## Mn6CaAs4 (space group #187), neutral point defect Ca_{As} (9-fold site), 33-atom simulation cell
r2SCAN results
remark: not the ground state
average outward displacement of the defect's nearest neighbors: 0.181 angstrom
maximum atomic displacement in the host lattice: 0.203 angstrom

## CdAt2 (space group #164), sheet, 3 monolayers
HSE06+D3 results
ionization potential: 6.34 eV

## W2TaHfSi2 (space group #42)
HISS results
electronic DOS in a window of about ±0.2 eV centered on the Fermi energy: 0.511 states/eV per atom

## YCaSeS (space group #160), neutral point defect Y_{i}, pure-element reservoirs, 28-atom supercell
PBEsol results
E_form: 5.09 eV

## GaAgScLa (space group #216), (110) facet, film thickness 7.6 Å
HSE06 results
calculated energy band gap: 0.00 eV

## Zn4CdSeTe4 (space group #160)
PBEsol+D3(BJ) results
remark: doubtful: it includes the strain energy of another functional's geometry
formation energy from the elements: -0.31 eV atom⁻¹

## Ge4SSeTe2 (space group #160), neutral point defect Ge_{Se}, pure-element reservoirs, 32-atom supercell
MS1 results
remark: doubtful: it includes the strain energy of another functional's geometry
E_form: 1.31 eV

## In3AlPAs3 (space group Pm), Pb substituting for Al, 1 in 4
SOGGA results
calculated HOMO-LUMO energy gap ΔE_HL: 0.000 eV

## GaInB2N4 (space group #121), neutral point defect Vac_{N}, pure-element reservoirs, 32-atom supercell
PET-OMat-S (machine-learned potential) results
E_form: 1.13 eV

## AlFe4Hf (space group #216)
HSE06 results
electronic DOS in a window of about ±0.4 eV centered on the Fermi energy: 0.626 states/eV per atom
spin polarization around the Fermi energy: -41.39 %
maximum local spin moment: 2.815 μ_B

## MgCaF4, (001) film, thickness ≈ 8 Å, indices referred to the ordered cell, Br substituted for the outermost F
LDA results
calculated lowest direct band-gap energy E_dir: 4.258 eV

## GaSc6N7 (space group #12)
HSE06 results
calculated maximum gap around the Fermi energy: 1.260 eV
calculated HOMO-LUMO energy gap ΔE_HL: 1.260 eV

## Zr2HfS6 (space group #164), (11-20) facet, film thickness 9.4 Å
PBEsol results
surface energy σ: 0.15 J/m²

## In6Au4Ba (space group #187), point defect Ag_{In} (11-fold site), on 1 of 18 sublattice sites
vdW-DF2 results
electronic DOS in a window of about ±0.4 eV centered on the Fermi energy: 0.358 states/eV per atom

## Al3Ni2Pd (space group #123), (101) facet, film thickness 8.3 Å
optB86b-vdW results
WF: 4.64 eV

## orthorhombic tungsten phosphide, point defect In_{W}, on 1 of 16 sublattice sites
r2SCAN results
a-axis lattice constant: 5.790 angstrom
lattice constant b: 3.293 angstrom
cell parameter along the c axis: 6.220 angstrom
average distance from the impurity site to the 6 nearest atoms: 2.623 angstrom
change in cell volume per atom: 1.975 %

## ZrS3 (zirconium trisulfide) (space group #11), point defect Bi_{Zr}, on 1 of 8 sublattice sites
rVV10 results
energy of substitution: 5.12 eV

## SnZn3Pt4Ca2 (space group #115)
rVV10 results
electronic DOS in a window of about ±0.4 eV centered on the Fermi energy: 0.362 states/eV per atom

## SnPdNi5Sr2 (space group #8)
PBEsol results
electronic DOS in a window of about ±0.4 eV centered on the Fermi energy: 1.046 states/eV per atom
Hill-averaged shear modulus G_H: 28.05 GPa
Hill Young's modulus E_H: 76.56 GPa
Γ-point frequency of the computational cell's topmost phonon branch: 252.3 1/cm
ΔH_mix relative to Sr2Pd6Sn (C2/m) and Sr2Ni6Sn (C2/m): 10.15 meV/atom
VRH Poisson's ratio: 0.365

## MoW3S6Se2 (space group #187), neutral point defect Vac_{S} (site 2 of 3), 36-atom simulation cell
r²SCAN+rVV10 results
average outward displacement of the defect's nearest neighbors: -0.046 angstrom
maximum atomic displacement in the host lattice: 0.047 angstrom

## Ni2CoMoSi5 (space group #119), point defect Ti_{Mo}, on 1 of 5 sublattice sites
PBEsol results
electronic DOS in a window of about ±0.4 eV centered on the Fermi energy: 0.419 states/eV per atom

## Ni4YCaSi4 (space group #65), point defect Pd_{Ni}, on 1 of 12 sublattice sites
r2SCAN results
a-axis lattice constant: 5.618 angstrom
lattice constant b: 5.632 angstrom
cell parameter along the c axis: 9.580 angstrom
average distance from the impurity site to the 4 nearest atoms: 2.398 angstrom
change in cell volume per atom: 1.241 %

## Cu2LaAsP (space group #63)
r2SCAN results
formation energy from the elements: -0.80 eV atom⁻¹

## AlPdZr2 (space group #123), (110) facet, film thickness 8.5 Å
r²SCAN+D3(BJ) results
electronic DOS in a window of about ±0.2 eV centered on the Fermi energy: 0.948 states/eV per atom

## MnCuCs2Cl6 (space group #139), (100) facet, film thickness 3.6 Å
r2SCAN results
maximum local spin moment: 3.741 μ_B

## CuNi2Ru (space group #160)
PBEsol+DMFT results
largest persistent d-electron local moment in the paramagnet: 0.282 μ_B
maximum instantaneous local moment of a d shell: 1.555 μ_B
QP mass enhancement: 1.784

## AlMnYS4 (space group #74), point defect Ge_{Al}, on 1 of 4 sublattice sites
PBEsol results
remark: not the ground state; doubtful: the moment doesn't fit the electron count, so bands are partly filled on this k-mesh
electronic DOS in a window of about ±0.4 eV centered on the Fermi energy: 0.182 states/eV per atom
spin polarization around the Fermi energy: 52.75 %
total spin magnetic moment of the cell: 18.89 μ_B
maximum local spin moment: 4.198 μ_B

## NiLi2O2 (space group #164), (0001) facet, film thickness 14.8 Å
HSE06 results
maximum local spin moment: 1.690 μ_B

## SnCdK2S4 (space group #5), (100) facet, film thickness 10.6 Å
HSE06 results
calculated lowest direct band-gap energy E_dir: 2.932 eV

## NiFrBr3 (space group #194), neutral point defect Vac_{Ni}, 30-atom simulation cell
r2SCAN results
total spin magnetic moment of the cell: 8 μ_B
maximum local spin moment: 1.523 μ_B

## Ni4PdCo2 (space group #166)
EAM (force field) results
mean atomic volume: 11.7 Å³ per atom

## CrTa2 (space group #139)
r²SCAN+rVV10 results
mean atomic volume: 15.7 Å³ per atom